Simulation summary

Measurements on SnO2 (P42/mnm) find a band gap of 3.6 eV (n-type). r²SCAN+rVV10 gives rutile tin(IV) oxide (-3% uniaxial strain along [001], other dimensions held) a theoretical VBM–CBM gap of 2.07 eV.

HSE predicts that tetragonal ordered BeSe0.25Te0.75 (P-4m2) (at 4 GPa) has a theoretical VBM–CBM gap of 2.45 eV.

GGA-PBEsol predicts that tetragonal VCuAu2 intermetallic (I-4m2) (remark: not the ground state) has a theoretical VBM–CBM gap of 0.00 eV.

rVV10 gives trigonal ordered PtSe1.5Te0.5 (P3m1) (+2% uniaxial strain along [1-100], other dimensions held) a theoretical VBM–CBM gap of 0.00 eV.

HSE gives BeZn3Te4 (P-4m2) a theoretical VBM–CBM gap of 2.64 eV.

vdW-DF-cx predicts that orthorhombic Al4As3Bi (Amm2) (on the lattice of Ga4As3Bi) has a theoretical VBM–CBM gap of 0.20 eV.

GGA-PBEsol gives orthorhombic calcium magnesium rhodium carbide (CaMgRh2C2) (Fmmm) (on the lattice of CaMgRh2N2) a theoretical VBM–CBM gap of 0.00 eV.

HSE predicts that monoclinic copper cobalt sulfide (CuCoS2) (P2_1/m) (remark: doubtful) has a theoretical VBM–CBM gap of 1.34 eV.

In experiments on unstrained WS2 (layer-type, P63/mmc), the band gap is 1.35 eV. r²SCAN+rVV10 predicts that 2H-tungsten(IV) sulfide (-4.5% uniaxial strain along [1-100]) has a theoretical VBM–CBM gap of 1.20 eV.

HISS gives Li5NBr2 (Immm) (at 12 GPa) a theoretical VBM–CBM gap of 3.83 eV.

r²SCAN predicts that trigonal ordered HgS0.5Se0.25Te0.25 (P3m1) has a theoretical VBM–CBM gap of 0.00 eV.

MS-PBEl predicts that Zr2InAl (Cmmm) has a theoretical VBM–CBM gap of 0.00 eV.